First-principles data

When substitutional rhenium on an nickel site in a-Ni₅₀Ta₅₀ (unweighted average over sites) is calculated with r2SCAN (remark: not checked against measurements; a learned potential made the glass; only 2 sites gave a value; sites were chosen for an easy hop of the host's atom), the binding energy to a neighboring Ni vacancy (positive = attractive) is 0.23 eV and the ΔE‡ for the hop into a neighboring Ni vacancy is 1.46 eV.